Calculated properties

At the r²SCAN+rVV10, harmonic level, cubic lithium gold telluride (LiAuTe) (F-43m) (element: Te) shows a min ω_opt(Γ) (r2SCAN, < 0 if imaginary) of 92 cm^-1, a r2SCAN frequency of the highest-lying Γ phonon before the LO-TO correction of 235 cm^-1, a DFT (r2SCAN) frequency of the lowest-lying period-doubling lattice mode (imaginary taken as negative) of 28 cm^-1, a r²SCAN minimum phonon frequency (negative if imaginary, otherwise set to 0) of 0 cm^-1, a max. phonon freq. (r2SCAN) of 290 cm^-1 and a phonon DOS centroid (r2SCAN) of 139 cm^-1.